Computed values

r2SCAN+rVV10 gives Ca2AsI in R-3m an enthalpy of formation of -1.7 eV/atom.